Calculated properties

MnFe2Pt2Pd5 (P4/mmm) by MACE-MPA-0 (machine-learned potential) -> V/N 14.8 Å³/atom
β-InSe (P63/mmc), +2.25% shear strain between [11-20] and [1-100] by r2SCAN+D3(BJ) -> elastic strain energy 1.097 meV per atom, shear stress τ 0.529 GPa
Pt₂TiS₂Se₄ (P3̄m1) by r2SCAN+D3(BJ) -> cell length a 3.630 angstrom, cell parameter along the c axis 16.45 angstrom, D_calc 7.236 g/cc, mean distance to the closest neighbouring atom 2.486 angstrom, distance from platinum to the closest atom in its first coordination shell 2.490 angstrom, longest Pt–neighbour distance in the first coordination sphere 2.496 angstrom
CaSr3Pd (I4mm), on the lattice of BaSr3Pd by PET-MAD-S 1.6 (machine-learned potential) -> bulk modulus 17 GPa
Pd₆ScGe₂ (P6̄2m) by r2SCAN-L -> V/N 15.8 Å³/atom
ZrAu₃NaTe₄ (P4̄2m), (100)-plane biaxial strain: -1.2% by DD-r2SCANH -> calculated energy gap 1.39 eV
SnIrHf (F4̄3m) by PET-OMat-S (machine-learned potential) (remark: without LO-TO splitting) -> maximum zone-center phonon frequency (no LO-TO splitting) 143 cm^-1
CsClF₆ (R3̄) by r2SCAN+D3(BJ) -> calculated direct gap E_g,dir 3.851 eV
Ni3Sb (P63/mmc), at 20 GPa by hybrid DFT (HSE06) -> density of states within about 0.2 eV of the Fermi energy 0.457 states/eV per atom
TmCsO₂ (R3̄m) by hybrid DFT (HSE06) -> calculated energy gap 0.00 eV
Mn₂Pu (P6₃/mmc) by DFT (PBEsol) -> D_calc 13.71 g/cc, mean distance to the closest neighbouring atom 2.475 angstrom, cell length a 5.231 angstrom, cell parameter along the c axis 7.235 angstrom, mean distance d_avg of the 6 nearest atoms from the Mn site 2.486 angstrom [experiment: Mn2Pu (Cu2Mg type, Fd-3m): density = 11.95 g/cm³ (X-ray)]
ordered LuSc₃Sb₀.₅As₃.₅ (Imm2) by DFT (PBEsol) -> formation energy -1.34 eV atom⁻¹
CdZn₂Te₃ (Cmc2₁) by MACE-MPA-0+D3(BJ) (machine-learned potential) -> lowest optical phonon frequency at Γ (imaginary shown as negative) 32.81 cm^-1
Al₂In₄P₅As (P3m1) by DFT (PBEsol) -> V/N 24.0 Å³/atom
Ag2Cu2TiS4 (I-42m) by PET-OMat-S (machine-learned potential) -> V/N 20.2 Å³/atom
FeScLa₂O₆ (P6̄m2) by MS2 -> m_e* 0.68 mₑ
Kr (Fm3̄m) by HSE06+D3 -> calculated energy gap 8.64 eV [experiment: Kr (solid, Fm-3m): band gap = 11.7 eV (from Wannier series limit, n=2 and 3 lines, optical exciton series)]
Ta₃BaO₈ (P2₁/m) by DFT (r2SCAN) -> density of states within about 0.4 eV of the Fermi energy 0.243 states/eV per atom
C₁₀H₆As₄O₄ (Fmmm), (001)-plane biaxial strain: -2.4% by rVV10 -> density of states within about 0.4 eV of the Fermi energy 0.070 states/eV per atom, elastic strain energy 0.686 meV per atom, mean in-plane stress (negative in compression) -0.331 GPa
Sc5Al3 (P4/mmm) by TM (remark: doubtful: it includes the strain energy of another functional's geometry) -> formation energy -0.34 eV atom⁻¹
Ga₅In₂P₇ (R3m), under uniaxial strain of +4.5% in the [0001] direction by PET-OMAD-S (machine-learned potential) -> elastic strain energy 17.16 meV per atom, uniaxial tensile stress (negative in compression) 5.681 GPa
Y₂NOCl (P3m1) by SevenNet-l3i5 (machine-learned potential) -> lowest optical phonon frequency at Γ (imaginary shown as negative) 93.77 cm^-1
HgZn₃MnZr (R3m), under uniaxial strain of +2.4% in the [0001] direction by DFT (PBEsol) -> net spin moment 0.22 Bohr magnetons per atom
Al₈Ru₂Ni₃Rh₃ (P4/mmm), P4/mmm-ordered, unlike-pair fraction 67% by DFT-LDA (remark: doubtful: it includes the strain energy of another functional's geometry) -> formation energy -0.84 eV atom⁻¹